{"formula": "monoclinic Mn₂CoS₆", "sg": "C2/m, No. 12", "xc": "HSE12s", "maximum site-projected spin moment [μ_B]": 3.626}
{"formula": "monoclinic CrAl₅", "sg": "C2/c, No. 15", "case": "Pb substitutional on Al (PbAl) (next to 9 Al and 3 Cr), substitution level 1/30", "xc": "DFT-PBEsol", "remark": "doubtful", "maximum site-projected spin moment [μ_B]": 0.321}